DFT results

## PbCdSe2 [I-42d]
DFT (PBEsol) results
lowest zone-centre optic mode frequency (negative when imaginary): 26.24 cm-1
⟨ε∞⟩: 7.872
long-wavelength refractive index n∞ averaged over polarisation directions: 2.806

## C7H4NiO2S7 [C2/c], at 2 GPa
r2SCAN+D3(BJ) results
lowest zone-centre optic mode frequency (negative when imaginary): 45.31 cm-1